B2GP-PLYP-D3(BJ)//ωB97X-D3(BJ) gives the reaction CHFI2(g) + e⁻ → CHFI⁺(g) + I(g) + 2e⁻ (remark: this method's mean absolute error is over its lab check's limit) a minimum energy thermochemically required for the reaction at 0 K of 10.12 eV. B2GP-PLYP-D3(BJ)//ωB97X-D3(BJ) gives the gas-phase dissociative electron attachment e⁻ + ZrF2(OH)2 → ZrF(OH)2 + F⁻ (remark: not checked against measurements) a minimum energy thermochemically required for the reaction at 0 K of 3.34 eV. r2SCAN-D4//ωB97X-D3(BJ) predicts that the gas-phase dissociative ionization e⁻ + Al(CF3)3 → Al(CF3)2⁺ (rearranged) + CF3 + 2 e⁻ (remark: not checked against measurements) has a minimum energy thermochemically required for the reaction at 0 K of 8.15 eV. ωB97M-V//ωB97X-D3(BJ) gives the gas-phase dissociative ionization e⁻ + Si(nBu)F3 → SiF3⁺ + nBu + 2 e⁻ (remark: not checked against measurements) a minimum energy thermochemically required for the reaction at 0 K of 13.29 eV. PBE0-D3(BJ)//ωB97X-D3(BJ) predicts that the dissociative attachment process e + CF3SO3H → F + CF2SO2OH⁻ in the gas phase (parent molecule: trifluoromethanesulfonic acid) (remark: not checked against measurements) has a minimum energy thermochemically required for the reaction at 0 K of 2.71 eV. PBE0-D3(BJ)//ωB97X-D3(BJ) predicts that the gas-phase dissociative ionization e⁻ + SnMe3(OMe) → SnMe3 + OCH3⁺ (rearranged) + 2 e⁻ (remark: not checked against measurements) has a minimum energy thermochemically required for the reaction at 0 K of 10.67 eV. r2SCAN-D4//ωB97X-D3(BJ) predicts that the gas-phase dissociative electron attachment e⁻ + CH2FCl → CH2F + Cl⁻ (remark: not checked against measurements) has a minimum energy thermochemically required for the reaction at 0 K of -0.10 eV. r2SCAN-D4//ωB97X-D3(BJ) predicts that the reaction AlH3(CO)(g) + e⁻ → AlH3⁻(g) + CO⁺(g) + e⁻ (remark: not checked against measurements) has a minimum energy thermochemically required for the reaction at 0 K of 13.84 eV. CCSD(T)//ωB97X-D3(BJ) gives the formation of the VF⁺/O⁻ ion pair in electron collisions with free VOF molecules (remark: not checked against measurements; some of this molecule's thresholds have a large triples correction) a minimum energy thermochemically required for the reaction at 0 K of 12.65 eV. PBE0-D3(BJ)//ωB97X-D3(BJ) predicts that the gas-phase ion-pair formation e⁻ + Co(NH2) → Co⁺ + NH2⁻ + e⁻ (remark: not checked against measurements) has a minimum energy thermochemically required for the reaction at 0 K of 9.79 eV. r2SCAN-D4//ωB97X-D3(BJ) predicts that the gas-phase dissociative ionization e⁻ + GeHMe2Cl → GeHMeCl⁺ + CH3 + 2 e⁻ (remark: not checked against measurements) has a minimum energy thermochemically required for the reaction at 0 K of 10.63 eV. B2GP-PLYP-D3(BJ)//ωB97X-D3(BJ) predicts that dissociative electron attachment to gas-phase SO3 yielding O⁻ and SO2 (remark: not checked against measurements) has a minimum energy thermochemically required for the reaction at 0 K of 2.00 eV.